* SnMnO3 (No. 148), on the lattice of MnGeO3: HSE03 net magnetization 0.00 Bohr magnetons per atom